Calculated properties

Zn6Cu2CO in P4/mmm, lattice fixed to that of Mn6Cu2CO
functional: PBE
DOS within ~0.2 eV of EF: 0.255 states/eV per atom

MnAu in Pm-3m
functional: PBEsol
remark: not the ground state
DOS within ~0.2 eV of EF: 0.625 states/eV per atom
mean Fermi velocity ⟨vF⟩: 5.990 10⁵ m/s
near-EF spin polarization: -48.19 %
maximum local spin moment: 3.732 Bohr magnetons
expt.: MnAu (CsCl type, tetragonally distorted at room temperature, P4/mmm): ordered moment = 4.6 μB (for Mn, extrapolated to 0 K)

Ti6GaBSb in P-6, pressurized to 16 GPa
functional: LDA
DOS within ~0.2 eV of EF: 0.628 states/eV per atom

ZrTiWSi6 in P2
functional: r2SCAN
DOS within ~0.2 eV of EF: 0.236 states/eV per atom

MnFeB2 in P21/m, +1% biaxial strain in the (001) plane
functional: LAK
DOS within ~0.2 eV of EF: 0.386 states/eV per atom
near-EF spin polarization: 0.44 %
maximum local spin moment: 2.416 Bohr magnetons

Cd2PF in R-3m
functional: PBEsol
DOS within ~0.2 eV of EF: 0.195 states/eV per atom
mean Fermi velocity ⟨vF⟩: 4.678 10⁵ m/s

PbSi5 in P3m1, +2.4% [0001] uniaxial strain, lateral dimensions fixed
functional: PBE
DOS within ~0.2 eV of EF: 0.168 states/eV per atom

Cu3Pt in Pm-3m
functional: PBE+SOC
DOS within ~0.2 eV of EF: 0.467 states/eV per atom

InBAsSb in Pmm2, +0.5% biaxial strain in the (001) plane
functional: PBEsol
DOS within ~0.2 eV of EF: 0.403 states/eV per atom
mean Fermi velocity ⟨vF⟩: 6.655 10⁵ m/s
energy relative to the unstrained structure: 0.325 meV per atom
mean biaxial stress (tension positive): 0.393 GPa

Hf2ZrNiSi4 in Pm, +1% strain applied along the [010] axis
functional: r2SCAN
DOS within ~0.2 eV of EF: 0.459 states/eV per atom
energy relative to the unstrained structure: 0.603 meV per atom
uniaxial stress (tension positive): 1.404 GPa

Fe2AsI, 2D sheet, -0.5% in-plane uniaxial strain perpendicular to the shortest lattice vector
functional: rVV10
DOS within ~0.2 eV of EF: 0.673 states/eV per atom
near-EF spin polarization: 4.87 %
maximum local spin moment: 2.423 Bohr magnetons

AgCuAl4 in Cmmm
functional: PBEsol
DOS within ~0.2 eV of EF: 0.300 states/eV per atom